First-principles data

formula  symmetry  system  expt.  theory  result
CuWMoO7  P-1  -  -  HSE06, on the structure from r²SCAN, of the electrons alone, at long wavelengths  refractive index (RI) 2.185; linear birefringence 0.217
Sc<sub>4</sub>AlP<sub>5</sub>  No. 87  -  -  Meep, on r²SCAN  WGP extinction ratio at 365 nm 30.4 dB; pass-axis transmittance of the wire grid at 365 nm 65 %
Si<sub>13</sub>Se<sub>2</sub>  No. 115  -  -  HSE06 hybrid DFT  calculated E<sub>g</sub> (direct) 0.80 eV
NaLiBa2B2S6  P21/c  temperature: 300  -  r2SCAN meta-GGA  max. principal κ<sub>L</sub> (300 K, BTE, r2SCAN) 0.85 W/m-K; isotropic average of the lattice thermal conductivity tensor at 300 K without isotopic disorder (phonon Boltzmann equation, r2SCAN meta-GGA) 0.75 W/m-K; four-phonon contribution to the total scattering rate of heat-carrying phonons at 300 K (BTE, r2SCAN) 16.3 %; Λ at κ<sub>cum</sub>/κ<sub>L</sub> = 0.5 (r2SCAN phonon BTE, 300 K) 23.8 nm; r2SCAN phonon thermal conductivity in the a direction at 300 K from Boltzmann transport theory 0.70 W/m-K; b-axis κ<sub>l</sub> at T = 300 K obtained by solving the BTE with the r²SCAN functional 0.85 W/m-K
CaLu<sub>2</sub>O<sub>4</sub>  No. 62  -  density 8.09 g/cm³ (CaFe2O4 type, single crystal, X-ray diffraction)  r2SCAN meta-GGA  ρ<sub>calc</sub> 8.20 g/cm^3; formation energy with respect to competing phases 32 meV atom⁻¹; atomization energy per atom 6.80 eV per atom
Be<sub>2</sub>Si<sub>2</sub>C<sub>3</sub>  No. 119  -  -  HSE06 with spin-orbit coupling where it matters, at 300 K  HSE06 density-of-states hole mass m<sub>dh</sub> 2.67 m_0
CrTi2V2O8  P1  -  -  r²SCAN+U with the gap of HSE06, with independent particles  extinction coefficient k of the film at 193 nm 1.09; thin-film refractive index (n) at λ = 193 nm 2.41
Rb<sub>4</sub>Na<sub>2</sub>PdGe<sub>2</sub>S<sub>8</sub>  No. 2  -  -  rev-vdW-DF2  cell volume per atom 27.1 Å^3/atom